Calculated properties

We ran HSE06 on r²SCAN geometries on a Zn atom (neighbours O at 1.89, 1.94 and 2.02 Å; nearest metal In at 3.04 Å; 1.84 Å from the defect) at an O vacancy (charge +1; the missing O was bonded to 2 In and 2 Zn; nearest metals Zn at 1.8 Å, In at 2.2 Å, In at 2.5 Å, Zn at 2.6 Å and Ga at 3.3 Å) in amorphous In-Ga-Zn oxide (In:Ga:Zn = 1:1:2) (remark: not checked against measurements; a learned potential made the glass; the isotropic part lacks core polarization; this form is never the stable one in HSE06) and found that its isotropic value of the ⁶⁷Zn hyperfine A tensor is 133 MHz, its principal ⁶⁷Zn hyperfine coupling constant of smallest magnitude is 124 MHz, its ⁶⁷Zn hyperfine coupling A_yy (intermediate-magnitude principal value) is 128 MHz and its largest-magnitude principal value of the ⁶⁷Zn hyperfine tensor is 148 MHz.
We ran ωB97X-D3(BJ) on gaseous NbF5(CO) (name: carbonylpentafluoroniobium) and found that its smallest niobium–fluorine internuclear separation (central atom to ligand) is 1.826 angstrom, its center-to-ligand d_max(Nb–F) is 1.867 angstrom, its Nb–C interatomic distance is 2.546 angstrom, its smallest ∠(C–Nb–F) is 78 degrees, its max. bond angle C-Nb-F is 180 degrees and its minimum bond angle θ(F–Nb–F) is 88 degrees.